Simulation summary

crystal	space group	method	electronic density of states near the Fermi level (within about 0.2 eV) [states/eV per atom]	average electron speed at the Fermi level [10⁵ m/s]
AgAlCuPd	F-43m, no. 216	r²SCAN	0.309	11.34